Relaxed structures from a DFT study of Bi on Ag's site at the 1/2⟨110⟩ edge dislocation in Ag (Fm-3m)

They can include metastable forms and reference structures, such as a clean host or a free molecule. Learned potentials proposed many of the starting structures, and made any amorphous part.

The defect in the dipole's cell (Ag743Bi), relaxed in PBEsol with the first 506 atoms held:
744
Lattice="44.7243 0 0 0.0742 28.0606 2.4825 0 0 9.93" pbc="T T T"
Ag 2.851 1.278 0.74
Ag 17.828 1.309 0.727
Ag 5.831 1.37 0.713
Ag 8.823 1.406 0.7
Ag 11.834 1.407 0.698
Ag 14.84 1.382 0.706
Ag 21.371 8.113 0.733
Ag 38.652 0.923 0.821
Ag 41.619 1.02 0.801
Ag 44.594 1.149 0.772
Ag 2.205 8.219 0.763
Ag 18.615 8.267 0.823
Ag 4.942 8.344 0.886
Ag 15.89 8.344 0.969
Ag 7.666 8.354 1.034
Ag 10.408 8.318 1.119
Ag 13.159 8.323 1.093
Ag 7.291 3.689 1.427
Ag 10.323 3.689 1.405
Ag 13.361 3.683 1.412
Ag 16.388 3.652 1.448
Ag 1.283 3.509 1.516
Ag 19.396 3.549 1.497
Ag 4.277 3.631 1.471
Ag 28.517 10.221 1.529
Ag 31.339 10.193 1.513
Ag 34.165 10.188 1.512
Ag 36.99 10.206 1.524
Ag 39.812 10.262 1.542
Ag 37.128 3.201 1.586
Ag 40.073 3.27 1.574
Ag 43.03 3.377 1.551
Ag 25.702 10.288 1.553
Ag 22.903 10.407 1.585
Ag 42.62 10.367 1.566
Ag 0.684 10.513 1.605
Ag 20.121 10.562 1.635
Ag 39.712 17.345 1.584
Ag 3.462 10.659 1.667
Ag 6.243 10.733 1.748
Ag 17.342 10.686 1.708
Ag 42.49 17.479 1.653
Ag 0.55 17.631 1.697
Ag 3.353 17.748 1.724
Ag 6.171 17.817 1.743
Ag 14.646 17.824 1.748
Ag 17.464 17.769 1.726
Ag 9.02 10.729 1.817
Ag 11.79 10.718 1.832
Ag 14.562 10.723 1.789
Ag 8.997 17.844 1.758
Ag 11.822 17.844 1.761
Ag 8.808 5.973 2.09
Ag 11.844 5.965 2.076
Ag 14.892 5.957 2.115
Ag 17.975 5.896 2.209
Ag 5.738 5.956 2.161
Ag 41.464 5.625 2.344
Ag 23.972 5.651 2.331
Ag 44.409 5.737 2.311
Ag 21.005 5.773 2.288
Ag 2.676 5.865 2.253
Ag 29.819 5.511 2.363
Ag 32.726 5.492 2.366
Ag 35.631 5.503 2.367
Ag 38.542 5.545 2.361
Ag 26.904 5.562 2.354
Ag 35.565 12.558 2.35
Ag 38.371 12.588 2.378
Ag 41.173 12.672 2.41
Ag 43.964 12.809 2.443
Ag 7.437 27.154 2.445
Ag 10.408 27.176 2.444
Ag 13.383 27.163 2.445
Ag 2.026 12.96 2.481
Ag 18.78 12.996 2.5
Ag 4.818 13.067 2.527
Ag 40.976 19.775 2.482
Ag 40.269 26.726 2.541
Ag 43.249 26.849 2.509
Ag 1.503 26.981 2.479
Ag 4.472 27.089 2.455
Ag 16.354 27.112 2.452
Ag 7.614 13.105 2.576
Ag 10.404 13.104 2.605
Ag 13.193 13.098 2.594
Ag 15.985 13.076 2.55
Ag 43.745 19.926 2.555
Ag 1.839 20.052 2.575
Ag 4.688 20.14 2.578
Ag 7.549 20.188 2.581
Ag 10.413 20.203 2.584
Ag 13.275 20.193 2.583
Ag 16.134 20.155 2.579
Ag 1.36 1.215 3.238
Ag 4.34 1.331 3.207
Ag 7.325 1.394 3.187
Ag 10.328 1.41 3.181
Ag 13.339 1.399 3.183
Ag 16.335 1.353 3.197
Ag 31.307 7.837 3.17
Ag 34.17 7.833 3.171
Ag 25.595 7.933 3.179
Ag 28.447 7.867 3.174
Ag 37.033 7.854 3.174
Ag 39.893 7.911 3.177
Ag 22.768 8.042 3.195
Ag 42.737 8.008 3.181
Ag 0.821 8.142 3.21
Ag 39.749 14.986 3.238
Ag 40.134 0.966 3.295
Ag 43.105 1.082 3.269
Ag 19.987 8.192 3.252
Ag 3.578 8.291 3.299
Ag 42.539 15.107 3.282
Ag 0.601 15.26 3.319
Ag 17.251 8.322 3.375
Ag 6.304 8.363 3.445
Ag 3.395 15.386 3.351
Ag 17.415 15.407 3.36
Ag 6.198 15.457 3.383
Ag 9.004 15.478 3.409
Ag 11.808 15.476 3.415
Ag 14.612 15.46 3.395
Ag 0.195 22.325 3.434
Ag 3.134 22.431 3.405
Ag 6.052 22.502 3.391
Ag 8.961 22.537 3.387
Ag 11.866 22.54 3.388
Ag 14.774 22.515 3.392
Ag 14.527 8.338 3.522
Ag 41.941 22.197 3.485
Ag 9.034 8.334 3.572
Ag 11.785 8.315 3.603
Ag 5.781 3.67 3.93
Ag 8.806 3.692 3.894
Ag 11.843 3.686 3.887
Ag 14.876 3.675 3.91
Ag 41.549 3.32 4.047
Ag 44.516 3.442 4.017
Ag 20.892 3.481 4.002
Ag 2.778 3.575 3.977
Ag 17.894 3.609 3.955
Ag 27.108 10.249 4.022
Ag 29.928 10.204 4.002
Ag 32.752 10.188 3.993
Ag 35.578 10.193 3.999
Ag 38.402 10.228 4.015
Ag 24.3 10.341 4.05
Ag 41.218 10.309 4.035
Ag 35.658 3.181 4.069
Ag 38.599 3.23 4.064
Ag 44.016 10.436 4.065
Ag 21.511 10.482 4.09
Ag 2.073 10.59 4.115
Ag 41.101 17.405 4.104
Ag 18.733 10.634 4.151
Ag 4.852 10.708 4.189
Ag 15.952 10.715 4.233
Ag 43.88 17.557 4.16
Ag 1.949 17.695 4.195
Ag 4.76 17.789 4.216
Ag 7.584 17.835 4.234
Ag 10.41 17.846 4.244
Ag 13.234 17.837 4.239
Ag 16.056 17.802 4.22
Ag 43.327 24.556 4.23
Ag 1.575 24.684 4.197
Ag 4.529 24.784 4.176
Ag 7.472 24.844 4.168
Ag 16.298 24.805 4.175
Ag 10.412 24.866 4.168
Ag 13.353 24.854 4.169
Ag 7.633 10.738 4.27
Ag 10.406 10.721 4.314
Ag 13.175 10.72 4.3
Ag 40.337 24.427 4.273
Ag 16.433 5.937 4.64
Ag 7.278 5.972 4.6
Ag 10.327 5.968 4.559
Ag 13.363 5.963 4.571
Ag 19.499 5.839 4.736
Ag 4.199 5.92 4.693
Ag 28.363 5.532 4.842
Ag 31.273 5.498 4.847
Ag 34.178 5.494 4.849
Ag 37.086 5.52 4.848
Ag 25.441 5.602 4.827
Ag 40.001 5.581 4.837
Ag 22.495 5.708 4.795
Ag 42.932 5.678 4.812
Ag 1.173 5.801 4.769
Ag 36.968 12.568 4.845
Ag 39.773 12.623 4.877
Ag 42.57 12.736 4.909
Ag 0.633 12.886 4.944
Ag 39.609 19.711 4.902
Ag 2.988 27.04 4.948
Ag 5.954 27.127 4.931
Ag 14.869 27.143 4.93
Ag 17.839 27.069 4.942
Ag 8.922 27.17 4.926
Ag 11.896 27.174 4.927
Ag 20.174 12.93 4.96
Ag 3.421 13.022 4.986
Ag 17.383 13.045 5.007
Ag 6.216 13.094 5.035
Ag 42.354 19.851 5.01
Ag 38.779 26.68 5.037
Ag 41.759 26.784 5.008
Ag 44.739 26.916 4.976
Ag 9.01 13.107 5.078
Ag 11.798 13.101 5.087
Ag 14.588 13.092 5.058
Ag 0.425 19.994 5.052
Ag 3.261 20.101 5.06
Ag 6.118 20.168 5.062
Ag 8.981 20.199 5.065
Ag 11.844 20.201 5.067
Ag 14.705 20.178 5.064
Ag 44.594 1.149 5.736
Ag 2.851 1.278 5.705
Ag 17.828 1.309 5.692
Ag 5.831 1.37 5.678
Ag 8.823 1.406 5.665
Ag 11.834 1.407 5.663
Ag 14.84 1.382 5.671
Ag 29.877 7.848 5.654
Ag 32.739 7.832 5.652
Ag 35.602 7.84 5.655
Ag 27.019 7.895 5.659
Ag 38.464 7.878 5.658
Ag 24.177 7.982 5.667
Ag 41.318 7.954 5.66
Ag 21.371 8.113 5.698
Ag 44.147 8.07 5.673
Ag 2.206 8.219 5.728
Ag 38.352 14.95 5.695
Ag 41.145 15.039 5.744
Ag 38.651 0.923 5.786
Ag 41.619 1.02 5.766
Ag 18.615 8.267 5.788
Ag 43.932 15.184 5.784
Ag 1.997 15.329 5.818
Ag 4.796 15.429 5.849
Ag 18.814 15.36 5.824
Ag 4.942 8.344 5.851
Ag 15.89 8.344 5.934
Ag 16.013 15.44 5.86
Ag 7.601 15.472 5.88
Ag 10.407 15.479 5.898
Ag 13.21 15.471 5.89
Ag 43.437 22.262 5.939
Ag 1.668 22.382 5.9
Ag 4.594 22.471 5.879
Ag 7.507 22.523 5.871
Ag 10.414 22.542 5.87
Ag 13.32 22.531 5.872
Ag 16.231 22.489 5.879
Ag 7.666 8.354 5.999
Ag 40.428 22.137 6.005
Ag 10.408 8.318 6.084
Ag 13.159 8.323 6.058
Ag 4.277 3.631 6.436
Ag 7.291 3.689 6.392
Ag 10.324 3.689 6.37
Ag 13.361 3.683 6.378
Ag 16.388 3.652 6.413
Ag 40.073 3.27 6.54
Ag 43.03 3.377 6.516
Ag 1.283 3.509 6.481
Ag 19.396 3.549 6.462
Ag 28.517 10.221 6.494
Ag 31.34 10.193 6.478
Ag 34.165 10.188 6.477
Ag 36.99 10.206 6.489
Ag 25.702 10.289 6.518
Ag 39.812 10.262 6.507
Ag 42.62 10.367 6.531
Ag 39.712 17.345 6.549
Ag 37.128 3.201 6.55
Ag 22.903 10.407 6.55
Ag 0.684 10.512 6.57
Ag 20.121 10.562 6.6
Ag 3.462 10.659 6.632
Ag 42.49 17.479 6.618
Ag 8.942 24.859 6.65
Ag 6.243 10.733 6.713
Ag 17.343 10.687 6.673
Ag 0.55 17.631 6.662
Ag 3.353 17.748 6.689
Ag 6.171 17.817 6.708
Ag 8.997 17.844 6.723
Ag 11.822 17.844 6.725
Ag 14.646 17.824 6.713
Ag 17.464 17.769 6.691
Ag 41.834 24.489 6.733
Ag 0.092 24.622 6.695
Ag 3.054 24.738 6.667
Ag 6.001 24.819 6.653
Ag 14.825 24.834 6.654
Ag 11.883 24.864 6.651
Ag 9.02 10.73 6.781
Ag 11.79 10.718 6.797
Ag 14.563 10.723 6.754
Ag 11.843 5.965 7.041
Ag 5.738 5.956 7.126
Ag 8.807 5.973 7.055
Ag 14.893 5.957 7.08
Ag 2.676 5.865 7.218
Ag 17.974 5.896 7.174
Ag 29.819 5.511 7.328
Ag 32.726 5.492 7.331
Ag 35.631 5.503 7.332
Ag 38.542 5.546 7.326
Ag 26.904 5.562 7.319
Ag 41.464 5.625 7.309
Ag 23.972 5.651 7.296
Ag 44.409 5.737 7.276
Ag 21.005 5.773 7.252
Ag 35.565 12.558 7.314
Ag 38.371 12.589 7.343
Ag 41.173 12.673 7.375
Ag 43.964 12.809 7.408
Ag 2.026 12.96 7.446
Ag 40.976 19.775 7.447
Ag 1.503 26.981 7.444
Ag 4.472 27.089 7.42
Ag 16.354 27.112 7.416
Ag 7.437 27.154 7.41
Ag 10.408 27.176 7.409
Ag 13.383 27.163 7.411
Ag 18.78 12.996 7.465
Ag 4.818 13.067 7.492
Ag 7.614 13.105 7.541
Ag 15.985 13.076 7.515
Ag 43.745 19.926 7.52
Ag 1.839 20.052 7.54
Ag 4.688 20.14 7.543
Ag 7.549 20.188 7.546
Ag 10.413 20.203 7.549
Ag 13.275 20.193 7.548
Ag 16.134 20.155 7.544
Ag 40.269 26.726 7.506
Ag 43.249 26.849 7.474
Ag 10.404 13.104 7.57
Ag 13.192 13.098 7.559
Ag 10.327 1.41 8.146
Ag 13.339 1.398 8.148
Ag 31.307 7.837 8.135
Ag 34.17 7.833 8.136
Ag 25.595 7.933 8.144
Ag 28.447 7.867 8.139
Ag 37.033 7.854 8.139
Ag 39.893 7.911 8.141
Ag 42.737 8.008 8.146
Ag 43.105 1.082 8.234
Ag 1.36 1.215 8.203
Ag 4.34 1.331 8.172
Ag 7.325 1.394 8.152
Ag 16.335 1.353 8.162
Ag 22.768 8.043 8.16
Ag 0.821 8.142 8.175
Ag 19.987 8.192 8.217
Ag 39.749 14.986 8.203
Ag 42.539 15.107 8.247
Ag 40.134 0.966 8.26
Ag 3.578 8.291 8.264
Ag 17.251 8.322 8.34
Ag 0.601 15.26 8.284
Ag 3.395 15.386 8.316
Ag 17.414 15.407 8.325
Ag 6.198 15.457 8.348
Ag 6.304 8.363 8.41
Ag 9.004 15.478 8.374
Ag 11.808 15.476 8.38
Ag 14.612 15.46 8.36
Ag 41.941 22.198 8.45
Ag 0.196 22.325 8.399
Ag 3.134 22.43 8.37
Ag 6.052 22.502 8.356
Ag 8.961 22.537 8.352
Ag 11.866 22.54 8.353
Ag 14.774 22.515 8.357
Ag 9.034 8.333 8.537
Ag 14.527 8.338 8.487
Ag 11.785 8.315 8.568
Ag 2.778 3.575 8.942
Ag 17.894 3.609 8.92
Ag 5.782 3.67 8.895
Ag 8.805 3.692 8.86
Ag 11.843 3.686 8.852
Ag 14.877 3.675 8.874
Ag 35.658 3.181 9.034
Ag 38.599 3.23 9.029
Ag 41.55 3.319 9.012
Ag 44.516 3.442 8.982
Ag 20.893 3.481 8.967
Ag 27.108 10.249 8.987
Ag 29.928 10.204 8.967
Ag 32.752 10.188 8.958
Ag 35.578 10.193 8.964
Ag 38.402 10.228 8.98
Ag 24.3 10.341 9.015
Ag 41.218 10.309 9
Ag 44.016 10.436 9.03
Ag 21.51 10.483 9.055
Ag 2.073 10.59 9.08
Ag 18.732 10.634 9.116
Ag 41.101 17.405 9.068
Ag 43.88 17.557 9.124
Ag 4.529 24.783 9.141
Ag 7.472 24.844 9.133
Ag 16.298 24.805 9.14
Ag 10.413 24.866 9.133
Ag 13.353 24.854 9.134
Ag 4.852 10.708 9.154
Ag 7.633 10.737 9.235
Ag 15.952 10.715 9.198
Ag 1.949 17.695 9.159
Ag 4.761 17.789 9.18
Ag 7.584 17.835 9.198
Ag 10.41 17.847 9.208
Ag 13.234 17.837 9.203
Ag 16.056 17.802 9.184
Ag 40.337 24.427 9.238
Ag 43.327 24.556 9.195
Ag 1.575 24.684 9.162
Ag 10.405 10.721 9.279
Ag 13.175 10.721 9.265
Ag 10.328 5.968 9.524
Ag 13.363 5.963 9.535
Ag 16.434 5.937 9.606
Ag 7.278 5.973 9.566
Ag 1.173 5.801 9.734
Ag 19.5 5.839 9.701
Ag 4.199 5.92 9.658
Ag 28.363 5.532 9.807
Ag 31.273 5.498 9.812
Ag 34.178 5.494 9.814
Ag 37.086 5.52 9.813
Ag 25.441 5.602 9.792
Ag 40.001 5.581 9.802
Ag 22.495 5.708 9.76
Ag 42.932 5.678 9.777
Ag 36.968 12.568 9.81
Ag 39.773 12.623 9.842
Ag 42.57 12.736 9.874
Ag 0.633 12.886 9.909
Ag 20.174 12.93 9.925
Ag 39.609 19.711 9.866
Ag 44.739 26.916 9.94
Ag 2.988 27.04 9.912
Ag 5.954 27.127 9.895
Ag 14.869 27.143 9.894
Ag 17.839 27.069 9.906
Ag 8.921 27.17 9.89
Ag 11.896 27.174 9.892
Ag 3.421 13.022 9.951
Ag 17.383 13.045 9.972
Ag 6.216 13.094 10
Ag 9.01 13.106 10.043
Ag 14.588 13.092 10.023
Ag 42.354 19.851 9.974
Ag 0.425 19.994 10.016
Ag 3.261 20.101 10.024
Ag 6.118 20.168 10.026
Ag 8.981 20.199 10.029
Ag 11.844 20.201 10.031
Ag 14.705 20.178 10.028
Ag 38.779 26.68 10.001
Ag 41.759 26.784 9.972
Ag 11.798 13.101 10.052
Ag 29.877 7.848 10.619
Ag 32.739 7.832 10.617
Ag 35.602 7.84 10.62
Ag 27.019 7.895 10.624
Ag 38.464 7.878 10.623
Ag 24.177 7.982 10.632
Ag 41.318 7.954 10.625
Ag 44.147 8.07 10.638
Ag 38.352 14.95 10.66
Ag 41.145 15.039 10.708
Ag 43.932 15.184 10.748
Ag 1.997 15.329 10.782
Ag 4.796 15.429 10.813
Ag 16.014 15.439 10.824
Ag 18.814 15.36 10.788
Ag 7.601 15.472 10.844
Ag 4.595 22.471 10.843
Ag 7.507 22.523 10.835
Ag 10.414 22.542 10.834
Ag 13.32 22.531 10.836
Ag 16.231 22.489 10.843
Ag 10.406 15.479 10.862
Ag 13.21 15.471 10.854
Ag 43.437 22.262 10.903
Ag 1.668 22.382 10.864
Ag 40.428 22.137 10.969
Ag 3.054 24.739 11.631
Ag 6.002 24.819 11.617
Ag 14.825 24.834 11.618
Ag 8.943 24.859 11.614
Ag 11.883 24.864 11.615
Ag 41.834 24.489 11.697
Ag 0.092 24.622 11.659
Ag 26.771 0.948 0.797
Ag 29.735 0.882 0.808
Ag 32.721 0.872 0.824
Ag 35.691 0.877 0.827
Ag 23.787 1.067 0.787
Ag 20.806 1.194 0.759
Ag 22.383 3.418 1.537
Ag 28.305 3.216 1.576
Ag 31.244 3.176 1.581
Ag 34.189 3.175 1.585
Ag 25.356 3.297 1.561
Ag 25.827 17.349 1.595
Ag 23.054 17.519 1.656
Ag 20.269 17.665 1.696
Ag 30.046 19.667 2.228
Ag 32.787 19.707 2.16
Ag 35.528 19.681 2.217
Ag 32.761 12.554 2.34
Ag 38.25 19.673 2.349
Ag 27.153 12.602 2.391
Ag 29.958 12.562 2.357
Ag 24.355 12.703 2.423
Ag 27.287 19.608 2.396
Ag 21.567 12.854 2.457
Ag 24.569 19.814 2.498
Ag 28.274 26.659 2.525
Ag 25.259 26.786 2.522
Ag 22.287 26.9 2.496
Ag 19.318 27.02 2.471
Ag 21.795 19.963 2.553
Ag 18.978 20.077 2.569
Ag 34.306 26.637 2.571
Ag 31.311 26.658 2.565
Ag 37.294 26.653 2.564
Ag 19.315 1.257 3.226
Ag 28.583 14.935 3.201
Ag 31.374 14.93 3.158
Ag 34.163 14.923 3.153
Ag 36.955 14.93 3.188
Ag 28.254 0.902 3.285
Ag 31.217 0.859 3.295
Ag 34.206 0.868 3.31
Ag 37.174 0.895 3.309
Ag 25.288 0.993 3.272
Ag 22.3 1.127 3.256
Ag 25.787 15.002 3.25
Ag 22.999 15.147 3.288
Ag 20.211 15.298 3.324
Ag 20.603 22.359 3.421
Ag 17.682 22.454 3.4
Ag 23.55 22.24 3.461
Ag 26.534 22.1 3.594
Ag 38.905 22.09 3.566
Ag 29.855 22.065 3.734
Ag 32.834 22.065 3.689
Ag 35.844 22.056 3.65
Ag 32.776 17.306 3.924
Ag 23.875 3.35 4.031
Ag 30.002 17.302 3.964
Ag 35.546 17.294 3.952
Ag 38.323 17.307 4.026
Ag 26.833 3.249 4.051
Ag 29.775 3.188 4.06
Ag 32.713 3.167 4.063
Ag 27.224 17.305 4.053
Ag 24.445 17.436 4.113
Ag 21.666 17.598 4.16
Ag 18.869 17.721 4.194
Ag 22.194 24.604 4.216
Ag 19.24 24.719 4.191
Ag 28.219 24.342 4.264
Ag 31.32 24.365 4.349
Ag 34.33 24.35 4.347
Ag 37.339 24.352 4.319
Ag 25.169 24.474 4.252
Ag 31.415 19.704 4.658
Ag 34.162 19.698 4.658
Ag 31.359 12.558 4.827
Ag 34.164 12.55 4.823
Ag 28.672 19.685 4.766
Ag 36.891 19.667 4.761
Ag 25.753 12.647 4.89
Ag 28.555 12.58 4.856
Ag 22.96 12.776 4.921
Ag 25.939 19.72 4.936
Ag 23.19 19.893 5.015
Ag 20.391 20.024 5.046
Ag 29.771 26.63 5.009
Ag 26.781 26.698 4.991
Ag 23.78 26.832 4.992
Ag 20.803 26.962 4.968
Ag 17.557 20.12 5.057
Ag 32.806 26.638 5.055
Ag 35.804 26.639 5.054
Ag 32.771 14.921 5.631
Ag 35.559 14.923 5.649
Ag 23.799 1.056 5.745
Ag 20.81 1.192 5.724
Ag 29.979 14.932 5.658
Ag 27.184 14.963 5.711
Ag 26.77 0.946 5.764
Ag 29.736 0.878 5.776
Ag 32.706 0.855 5.78
Ag 35.688 0.874 5.793
Ag 24.391 15.07 5.752
Ag 21.606 15.227 5.789
Ag 22.072 22.301 5.918
Ag 19.14 22.41 5.891
Ag 25.039 22.169 5.971
Ag 28.171 22.081 6.079
Ag 37.371 22.065 6.096
Ag 31.326 22.063 6.171
Ag 34.33 22.06 6.157
Ag 31.396 17.297 6.414
Ag 34.162 17.299 6.414
Ag 28.305 3.217 6.538
Ag 31.245 3.176 6.543
Ag 34.185 3.169 6.548
Ag 25.355 3.298 6.524
Ag 22.386 3.414 6.5
Ag 28.616 17.301 6.485
Ag 36.934 17.292 6.468
Ag 25.831 17.363 6.568
Ag 23.057 17.522 6.621
Ag 20.269 17.664 6.661
Ag 26.696 24.404 6.714
Ag 23.686 24.536 6.712
Ag 20.717 24.664 6.685
Ag 17.766 24.767 6.664
Ag 29.747 24.34 6.76
Ag 35.834 24.345 6.819
Ag 32.812 24.351 6.831
Ag 38.841 24.381 6.779
Ag 32.789 19.706 7.125
Ag 30.045 19.676 7.166
Ag 35.528 19.682 7.182
Ag 29.958 12.562 7.32
Ag 32.762 12.55 7.304
Ag 27.315 19.686 7.328
Ag 38.25 19.673 7.314
Ag 27.153 12.604 7.354
Ag 24.354 12.704 7.388
Ag 21.566 12.854 7.422
Ag 19.319 27.019 7.436
Ag 24.577 19.813 7.463
Ag 21.798 19.961 7.517
Ag 18.978 20.077 7.534
Ag 31.27 26.621 7.511
Ag 34.3 26.63 7.537
Ag 28.275 26.667 7.482
Ag 37.293 26.652 7.531
Ag 25.29 26.758 7.472
Ag 22.295 26.895 7.461
Ag 31.379 14.919 8.121
Ag 34.165 14.923 8.118
Ag 25.282 1.004 8.238
Ag 22.303 1.124 8.218
Ag 19.318 1.255 8.19
Ag 28.583 14.931 8.164
Ag 36.956 14.93 8.153
Ag 25.784 15.001 8.214
Ag 28.254 0.912 8.252
Ag 31.224 0.869 8.26
Ag 34.198 0.861 8.27
Ag 37.17 0.893 8.273
Ag 22.997 15.146 8.252
Ag 20.211 15.299 8.29
Ag 26.525 22.117 8.432
Ag 23.545 22.237 8.416
Ag 20.603 22.358 8.384
Ag 17.683 22.453 8.365
Ag 29.784 22.06 8.545
Ag 38.905 22.091 8.532
Ag 32.817 22.064 8.645
Ag 35.842 22.057 8.614
Ag 30.017 17.275 8.919
Ag 32.781 17.306 8.89
Ag 35.547 17.294 8.918
Ag 29.776 3.193 9.026
Ag 32.717 3.171 9.029
Ag 26.832 3.254 9.016
Ag 23.872 3.354 8.998
Ag 27.22 17.301 9.004
Ag 38.323 17.308 8.991
Ag 24.44 17.433 9.077
Ag 21.665 17.597 9.126
Ag 18.868 17.721 9.159
Ag 28.21 24.399 9.184
Ag 25.186 24.47 9.198
Ag 22.198 24.601 9.178
Ag 19.24 24.718 9.155
Ag 31.27 24.341 9.284
Ag 34.32 24.345 9.307
Ag 37.339 24.352 9.284
Ag 31.411 19.713 9.615
Ag 34.158 19.701 9.622
Ag 28.688 19.594 9.707
Ag 36.889 19.669 9.725
Ag 28.556 12.574 9.819
Ag 31.361 12.553 9.792
Ag 34.164 12.552 9.789
Ag 25.752 12.643 9.853
Ag 22.959 12.775 9.886
Ag 25.941 19.722 9.882
Ag 23.79 26.827 9.949
Ag 20.807 26.959 9.93
Ag 23.192 19.892 9.979
Ag 20.392 20.024 10.01
Ag 17.557 20.12 10.02
Ag 29.774 26.64 9.992
Ag 32.783 26.623 10.005
Ag 35.796 26.635 10.018
Ag 26.776 26.714 9.969
Ag 29.982 14.92 10.623
Ag 32.77 14.926 10.597
Ag 35.559 14.923 10.614
Ag 27.184 14.951 10.673
Ag 24.389 15.065 10.717
Ag 21.605 15.226 10.754
Ag 24.994 22.172 10.92
Ag 22.065 22.301 10.884
Ag 19.14 22.41 10.856
Bi 28.199 22.097 11.073
Ag 31.365 22.066 11.136
Ag 34.333 22.06 11.118
Ag 37.369 22.065 11.061
Ag 28.618 17.277 11.446
Ag 31.392 17.303 11.379
Ag 34.162 17.3 11.379
Ag 36.934 17.292 11.433
Ag 20.713 24.665 11.649
Ag 17.766 24.767 11.629
Ag 38.842 24.381 11.745
Ag 23.671 24.543 11.676
Ag 26.618 24.462 11.723
Ag 35.834 24.346 11.782
Ag 29.847 24.403 11.795
Ag 32.826 24.36 11.791
